Q: What does ωB97M-V//ωB97X-D3(BJ) give for the gas-phase dissociative electron attachment e⁻ + AuCl(CNMe) → Au(CNMe)⁻ (as loosely held pieces) + Cl (CNMe: methyl isocyanide) (remark: not checked against measurements; unsure, as CCSD(T) disagrees)?
A: The thermochemical threshold at 0 K is 3.22 eV.

Task: estimate the r2SCAN-D4//ωB97X-D3(BJ) result for the production of SH⁻ plus SiH₃ by dissociative attachment of a free electron to vapor-phase SiH₃(SH) (remark: not checked against measurements).
Answer: thermochemical threshold at 0 K 1.35 eV

Q: What does B2GP-PLYP-D3(BJ)//ωB97X-D3(BJ) give for electron-impact ion-pair formation from gas-phase GaH₂(PH₃) producing GaH₂⁻ and PH₃⁺ (remark: not checked against measurements)?
A: The thermochemical threshold at 0 K is 9.11 eV.

Task: estimate the B2GP-PLYP-D3(BJ)//ωB97X-D3(BJ) result for the gas-phase dissociative electron attachment e⁻ + SnMe3(dmp) → SnMe3 + dmp⁻ (dmp: 3-dimethylaminopropyl) (remark: not checked against measurements).
Answer: thermochemical threshold at 0 K 2.98 eV

Task: estimate the B2GP-PLYP-D3(BJ)//ωB97X-D3(BJ) result for the electron-attachment-induced fragmentation of vapor-phase AsFBr₂ into AsFBr⁻ and neutral Br (remark: not checked against measurements; a ground state's spin is unsure).
Answer: thermochemical threshold at 0 K 1.17 eV

Task: estimate the CCSD(T)//ωB97X-D3(BJ) result for the gas-phase dissociative ionization e⁻ + PCl3 → PCl2⁺ + Cl + 2 e⁻ (remark: not checked against measurements).
Answer: thermochemical threshold at 0 K 11.81 eV

Task: estimate the PBE0-D3(BJ)//ωB97X-D3(BJ) result for the gas-phase ion-pair formation e⁻ + SnF4(py) → SnF4⁻ + pyridine⁺ + e⁻ (py: pyridine) (remark: not checked against measurements).
Answer: thermochemical threshold at 0 K 7.74 eV

Task: estimate the r2SCAN-D4//ωB97X-D3(BJ) result for gas-phase dissociative attachment (e + Mo(CO)₅(PH₃) → CO + Mo(CO)₄(PH₃)⁻) (remark: not checked against measurements).
Answer: thermochemical threshold at 0 K 0.05 eV

Q: What does r2SCAN-D4//ωB97X-D3(BJ) give for the gas-phase ion-pair formation e⁻ + SnMe(OH) → Sn(OH)⁺ + CH3⁻ + e⁻ (remark: not checked against measurements)?
A: The thermochemical threshold at 0 K is 9.20 eV.

Task: estimate the PBE0-D3(BJ)//ωB97X-D3(BJ) result for the gas-phase dissociative ionization e⁻ + InMe2(acac) → InMe(acac)⁺ + CH3 + 2 e⁻ (acac: acetylacetonato) (remark: not checked against measurements).
Answer: thermochemical threshold at 0 K 8.47 eV

Q: What does B2GP-PLYP-D3(BJ)//ωB97X-D3(BJ) give for the gas-phase ion-pair formation e⁻ + In(C5Me5)Me → InMe⁺ + C5Me5⁻ + e⁻ (remark: not checked against measurements)?
A: The thermochemical threshold at 0 K is 7.12 eV.

Q: What does PBE0-D3(BJ)//ωB97X-D3(BJ) give for the gas-phase dissociative electron attachment e⁻ + AuMe(CNMe) → Au(CNMe) + CH3⁻ (CNMe: methyl isocyanide) (remark: not checked against measurements)?
A: The thermochemical threshold at 0 K is 3.52 eV.

Task: estimate the B2GP-PLYP-D3(BJ)//ωB97X-D3(BJ) result for the gas-phase dissociative electron attachment e⁻ + IrMeF2 → IrF2⁻ + CH3 (remark: not checked against measurements).
Answer: thermochemical threshold at 0 K -0.19 eV

Q: What does PBE0-D3(BJ)//ωB97X-D3(BJ) give for electron-impact ion-pair formation from gas-phase SnH₂(OH₂) giving SnH(OH₂)⁺ and H⁻ (remark: not checked against measurements)?
A: The thermochemical threshold at 0 K is 8.33 eV.

Q: What does ωB97M-V//ωB97X-D3(BJ) give for the HfFCl₂ + Cl⁺ + 2e⁻ channel in the electron ionization of gas-phase HfFCl₃ (remark: not checked against measurements)?
A: The thermochemical threshold at 0 K is 18.24 eV.

Task: estimate the ωB97M-V//ωB97X-D3(BJ) result for gas-phase dissociative attachment (e + Mo(SiH₃)F₅ → SiH₃ + MoF₅⁻) (remark: not checked against measurements).
Answer: thermochemical threshold at 0 K -2.37 eV

Task: estimate the B2GP-PLYP-D3(BJ)//ωB97X-D3(BJ) result for the gas-phase dissociative electron attachment e⁻ + SiH3CH2SiH2Me → SiH3CH2SiHCH3⁻ + H (parent molecule: 1,3-disilabutane) (remark: not checked against measurements).
Answer: thermochemical threshold at 0 K 2.74 eV

Q: What does PBE0-D3(BJ)//ωB97X-D3(BJ) give for the gas-phase dissociative electron attachment e⁻ + AsCl2(NEtMe) → AsCl(NEtMe) + Cl⁻ (remark: not checked against measurements)?
A: The thermochemical threshold at 0 K is -0.19 eV.

Task: estimate the PBE0-D3(BJ)//ωB97X-D3(BJ) result for the gas-phase dissociative ionization e⁻ + InH(OH)2 → In(OH)2 + H⁺ + 2 e⁻ (remark: not checked against measurements).
Answer: thermochemical threshold at 0 K 16.38 eV

Task: estimate the ωB97M-V//ωB97X-D3(BJ) result for the electron-attachment-induced fragmentation of vapor-phase CoH(CO)₄ into Co(CO)₄⁻ and neutral H (remark: not checked against measurements; far from the other functionals; the double hybrid and the other functionals disagree).
Answer: thermochemical threshold at 0 K 0.23 eV

Q: What does ωB97M-V//ωB97X-D3(BJ) give for the gas-phase dissociative ionization e⁻ + AlH2(OMe) → AlH(OMe)⁺ + H + 2 e⁻ (remark: not checked against measurements)?
A: The thermochemical threshold at 0 K is 10.35 eV.

Q: What does ωB97M-V//ωB97X-D3(BJ) give for the gas-phase dissociative ionization e⁻ + RuO2H2 → Ru(O)H2 + O⁺ + 2 e⁻ (remark: not checked against measurements)?
A: The thermochemical threshold at 0 K is 18.87 eV.

Task: estimate the CCSD(T)//ωB97X-D3(BJ) result for electron-impact ion-pair formation from gas-phase CF₂Cl₂ giving CF₂Cl⁺ and Cl⁻ (remark: not checked against measurements).
Answer: thermochemical threshold at 0 K 8.42 eV

Q: What does ωB97M-V//ωB97X-D3(BJ) give for the gas-phase dissociative ionization e⁻ + In(vinyl)2 → In(vinyl)⁺ + C2H3 + 2 e⁻ (remark: not checked against measurements)?
A: The thermochemical threshold at 0 K is 8.93 eV.